Computed values

Compound & Space group & System & Method & Result \\
\hline
InSe & P6$_3$/mmc, no. 194 & - & DFT (r2SCAN) & cell volume per atom 25.4 Å3/atom \\
K$_3$SbTe$_4$ & R3c, no. 161 & -2.4% strain along [11$\bar{2}$0], no Poisson relaxation & DFT (PBE) & calculated band gap 0.35 eV \\
Cd2Zn2S3Se & Pm & - & DFT (PBE) & enthalpy of formation -0.66 eV/atom \\
TaMo5 & Cmmm & -1% biaxial strain in the (001) plane & MACE-MPA-0 (machine-learned potential) & cell volume per atom 15.9 Å3/atom \\
LaYCo$_4$P$_4$ & C2/m, no. 12 & ferromagnetic & r²SCAN+rVV10 & density of states within about 0.2 eV of the Fermi energy 0.344 states/eV per atom; spin polarisation near the Fermi level 6.06 %; maximum spin magnetic moment on a single atom 0.918 Bohr magnetons \\
BaCaRu$_2$O$_6$ & Imm2, no. 44 & - & hybrid DFT (HSE06) & calculated band gap 0.00 eV \\
Mn6PtNiN2 & P4/mmm & +1.2% biaxial strain in the (001) plane & DFT-LDA & density of states within about 0.2 eV of the Fermi energy 1.191 states/eV per atom; E(ε) − E(0) 6.469 meV/atom; mean in-plane stress σ$_∥$ (positive = tensile) 8.567 GPa \\
CoCu2Ti & P4mm & - & DFT (PBEsol) & enthalpy of formation -0.12 eV/atom \\